- MnZrO2Br2 (Pmm2, #25): r2SCAN+rVV10 largest local spin magnetic moment μ_spin 4.480 μ_B
- Cu8S5Se3 (P3m1, #156): PET-OMat-S (machine-learned potential) Hill-averaged shear modulus G_H 11.99 GPa, E_VRH 34.23 GPa, elastic constant C11 91.83 GPa, elastic constant C12 72.59 GPa, elastic constant C13 68.38 GPa, elastic constant C33 111.3 GPa